DFT results

MoRu3Ge2 in P4/mmm, No. 123
functional: rSCAN
electronic density of states near the Fermi level (within about 0.2 eV): 0.504 states/eV per atom

Ti3Co2Ir3 in P-62m, No. 189, -3.6% [0001] uniaxial strain, lateral dimensions fixed
functional: AM05
electronic density of states near the Fermi level (within about 0.2 eV): 0.976 states/eV per atom